DFT results

## Fe3Co2Pd in P4/mmm
PBEsol results
magnetic moment per atom: 1.99 μB per atom

## LuYH₆O₆ in No. 174
MACE-MPA-0 (machine-learned potential) results
formation energy from the elements: -2.11 eV atom⁻¹

## NiFeMn in No. 107, +0.75% (001) biaxial strain
MEAM (force field) results
volume per atom: 11.8 Å3/atom

## ordered Ga₀.₇₅Al₀.₂₅As₀.₅Sb₀.₅ in No. 160
PBEsol results
remark: doubtful: it includes the strain energy of another functional's geometry
formation energy from the elements: -0.18 eV atom⁻¹